Calculated properties

compound, case, functional, remark, E_TS relative to the separated reactants [eV]
"a-Al2O3 surface terminated by OH (7.2 nm⁻²), with Ru(PhEt)(Et-chd) anchored through Ru to the O of a surface O-H group whose H has moved to the Et-chd ligand", "reaction Ru(PhEt)(Et-chd·H)* + H2 → RuH(PhEt)(Et-chd·H)* + H* (with that H on an atom that held the fragment), 1.11 nm² surface unit cell", HSE06-D3(BJ)//r2SCAN+rVV10, not checked against measurements; a lower path may exist; one patch of a glass that a learned potential made; the reference surface relaxed to a lower form; the slab has a lower form; the surface rearranged as it relaxed, 0.67